Calculated properties

Compound; Space group; System; Method; Remark; Change in rigid work of separation per As atom relative to the pure crystal [eV]; σ_max of the rigid traction–separation curve [GPa]; Relative change in cohesive strength (peak traction) vs. the pure crystal [%]
Cu; Fm-3m; cleavage through a sheet of As on Cu sites in the (100) plane, 3.92 As per nm² or 1 per 4 primitive cells of the plane, neutral cell, cut between atomic planes 1.79 Å apart; r2SCAN meta-GGA; not checked against measurements; -1.14; 18.8; -20.3